PBEsol gives TaNbAsBi (space group Pmm2, no. 25) a Voigt–Reuss–Hill shear modulus of 69.06 GPa, an aggregate Young's modulus Y (VRH) of 179.4 GPa, a Poisson's ratio (Hill) of 0.299, a longitudinal sound velocity v$_{l}$ (polycrystalline) of 4.531 km/s, a transverse elastic wave velocity in the polycrystal of 2.428 km/s and an elastic Debye temperature θ$_{D}$ of 298.6 K.

OFR2 gives Li$_{2}$HgSiSe$_{4}$ (space group I-4, no. 82) a calculated bandgap energy of 2.16 eV.